Simulation summary

compound & symmetry & functional & result \\
\hline
La3 Lu1 O6 & Cm & DFT (PBEsol) & frequency of the highest optical mode at Γ in the computed cell 545.2 cm-1 \\
Ge2 N4 Sn1 & Fd-3m & DFT (PBEsol) & frequency of the highest optical mode at Γ in the computed cell 820.2 cm-1; energy of mixing ΔE$_{mix}$ (reference states: Ge$_{3}$N$_{4}$ and Sn$_{3}$N$_{4}$, both in space group Fd-3m) 24.02 meV per atom; Poisson's ratio ν$_{H}$ in the Hill approximation 0.254; empirically predicted hardness H$_{V}$ 18.66 GPa; polycrystalline longitudinal sound velocity 7.379 km/s; aggregate shear-wave velocity V$_{S}$ 4.239 km/s \\